* Na2Co5O10 (C2/m): r2SCAN+U max. atomic moment 1.04 Bohr magnetons, saturation magnetic polarisation J_s 0.00 T, FM stabilisation energy against the most favourable competing order -19 meV per magnetic atom
* LiY2C (P-3m1, trigonal): r2SCAN max. atomic moment 0.05 Bohr magnetons, saturation magnetic polarisation J_s 0.05 T, magnitude of the spin polarization at the Fermi level 0.0 %, FM stabilisation energy against the most favourable competing order 11.8 meV per magnetic atom
* Ba2CaBiO6 (R-3, rhombohedral): PBE max. atomic moment 0.16 Bohr magnetons, saturation magnetic polarisation J_s 0.07 T, magnitude of the spin polarization at the Fermi level 92 %, FM stabilisation energy against the most favourable competing order 5 meV per magnetic atom
* vanadium(II) oxide (P63/mmc, hexagonal): r2SCAN+U max. atomic moment 2.14 Bohr magnetons, saturation magnetic polarisation J_s 0.00 T, FM stabilisation energy against the most favourable competing order -405 meV per magnetic atom